Calculated properties

DFT (r2SCAN) gives MnCoB2 (P-1) an average volume per atom of 8.0 A^3/atom. DFT (r2SCAN) gives Ta11TcGe24 (Pmmm) an E_form of -0.14 eV atom⁻¹. r2SCAN+U predicts that La2CoTiO6 (P2_1/c) has an E_form of -3.25 eV atom⁻¹. DFT (r2SCAN) predicts that NiAs-type MgSe (P63/mmc) has a D_calc of 4.19 g/cm³, an energy relative to the most stable decomposition products of 25 meV atom⁻¹ and a cohesive energy of 3.57 eV atom⁻¹. In the lab, MgSe (halite type, Fm-3m) shows a density of 4.27 g/cm³. In the lab, MgSe (phase not stated) shows a cohesive energy of 662 kJ/mol (heats of formation). DFT (r2SCAN) predicts that PdAgAu(001) surface (Imm2) has a surface formation energy of 1.27 J/m^2. DFT (r2SCAN) predicts that the neutral Ca vacancy in CaSn2Te3 (P-3m1) (Ca-rich chemical potentials) has a formation energy of 3.26 eV. r2SCAN+rVV10 gives ordered InTe0.5Se0.5 (R3m) an average volume per atom of 32.6 A^3/atom. DFT (r2SCAN) predicts that BaLa3Sb3 (R3c) has a shear modulus of 24 GPa and an elastic modulus (E) of 60 GPa. r2SCAN+U gives TlCu3Ni3Ga(P2O7)4 (P1) a bulk modulus B0 of 90 GPa. r2SCAN+rVV10 predicts that the neutral Te vacancy in Li7BiTe2 (Immm) has a total magnetic moment change ΔM upon vacancy formation of 0.00 μ_B. DFT (r2SCAN) predicts that Ni2Ir3Pt3(001) surface (P4/nmm) (slab: large) has a r2SCAN Ead(H2O) of -0.37 eV. r2SCANh gives Ag15Al8RhB8Se32 (P-4) a theoretical energy gap including spin-orbit interaction of 1.53 eV, a D_calc of 5.47 g/cm³ and an energy relative to the most stable decomposition products of 71 meV atom⁻¹.